amorphous InGaZnO4 of low density (5.53 g/cm³), O atom (bonded to 1 In, 1 Ga and 2 Zn at 1.84 to 2.47 Å), defect-free, quenched sample 2 / DFT-r2SCAN (remark: such values missed their lab check; a learned potential made the glass) / ¹⁷O quadrupole coupling constant (C_Q) 3.58 MHz / quadrupole asymmetry parameter η 0.70